DFT results

WC gives SnGe2S3 (Immm) an energy of formation of -0.38 eV/atom.

MACE-MPA-0 (machine-learned potential) predicts that orthorhombic CoPt2Ni (Pmmm, No. 47) has an energy of formation of -0.10 eV/atom.

LAK gives HfZrTi2N4 (Cccm) (remark: doubtful: it includes the strain energy of another functional's geometry) an energy of formation of -1.79 eV/atom.

PET-OMAD-S (machine-learned potential) predicts that Ga4Br7 (R-3m) has an energy of formation of -0.75 eV/atom.

PET-MAD-S 1.6 (machine-learned potential) gives hexagonal InHfN2F (P-6m2, No. 187) an energy of formation of -1.06 eV/atom.

MACE-MPA-0 (machine-learned potential) gives orthorhombic GeTiO4 (Pmn21, No. 31) an energy of formation of -2.48 eV/atom.

PBEsol gives rhombohedral ordered MgS0.2Te0.8 (R3m, No. 160) an energy of formation of -0.90 eV/atom.

PET-OMAD-S (machine-learned potential) predicts that h-BN (P63/mmc, No. 194) (remark: doubtful: it includes the strain energy of another functional's geometry) has an energy of formation of -1.35 eV/atom. Measurements on it find a formation enthalpy of -254.4 kJ/mol (hexagonal, 298 K).